Computed values

Calculations on the (1 0 1) face of ErNi3Si in #107 (non-spin-polarized) with DFT (r2SCAN) yield a surface formation energy of 1.97 J/m².
Calculations on the (0 1 0) face of o-silicon phosphide with r2SCAN+rVV10 yield a surface formation energy of 1.14 J/m².
With DFT (r2SCAN), we obtain for the (011) surface of Sc2TiO5 in Cmcm a surface formation energy of 1.05 J/m².
With DFT (r2SCAN), we obtain for the (100) surface of LiCa4B3N6 in Im-3m (remark: may be polar) a surface formation energy of 1.73 J/m².
Calculations on the (31-1) surface of Mn5O8 in C2/m with r2SCAN+U yield a surface formation energy of 0.96 J/m².
Calculations on the (0 0 1) face of Cu3Be in #123 with DFT (r2SCAN) yield a surface formation energy of 1.79 J/m².
Calculations on the (130) surface of CsLuCdTe3 in Cmcm with DFT (r2SCAN) yield a surface formation energy of 0.28 J/m².
Calculations on the (30-31) face of Fe6Si2B in #189 with DFT (r2SCAN) yield a surface formation energy of 2.40 J/m².
With DFT (r2SCAN), we obtain for the (110) surface of BaGa2GeS6 in P1 a surface formation energy of 0.47 J/m².
With r2SCAN+rVV10, we obtain for the (0001) face of RbK2Au3P2 in #166 a surface formation energy of 0.41 J/m².
With DFT (r2SCAN), we obtain for the (1 0 2) face of ErCoIn5 in #123 (non-spin-polarized) a surface formation energy of 0.97 J/m².
Calculations on the (1 3 0) face of RaSbO2I in #63 with r2SCAN+rVV10 yield a surface formation energy of 0.40 J/m².